Calculated properties

Within PBEsol, Ti₄CdCu (space group Cmmm) (remark: doubtful: the cell and its end members may not have kept one structure) is found to have an enthalpy of mixing ΔH_mix from the I4/mmm end members Ti₂Cu and Ti₂Cd of 51.63 meV/atom.
Within PBEsol, AgZn2GaS2Se2 (space group Cm) is found to have a mean atomic volume of 21.8 Å³/atom.